Calculated properties

NaGaTe2 in I4/mcm, carriers: holes / HSE06 without spin-orbit coupling, averaged at 300 K, over all directions / mean hole mass in HSE06 without spin-orbit coupling 0.51 mₑ
Th2(CN2)N2 in P-3m1, temperature: 300 / DFT-HSE06 / lattice thermal conductivity in its best direction at 300 K by the Boltzmann equation in HSE06 10.59 W/(m K) / mean lattice thermal conductivity with one isotope of each element at 300 K by the Boltzmann equation in HSE06 8.69 W/(m K) / share of the heat-carrying phonons' scattering that is by four-phonon collisions at 300 K by the Boltzmann equation in HSE06 15.0 % / free path beyond which half of the heat is carried at 300 K by the Boltzmann equation in HSE06 32.2 nm / lattice thermal conductivity along a at 300 K by the Boltzmann equation in HSE06 10.59 W/(m K) / lattice thermal conductivity along b at 300 K by the Boltzmann equation in HSE06 10.59 W/(m K)
Ti2VO5 in C2/c / DFT-HSE06 / volume 10.6 Å³/atom
Li2CdSn in Fm-3m / DFT-r2SCAN / volume 18.6 Å³/atom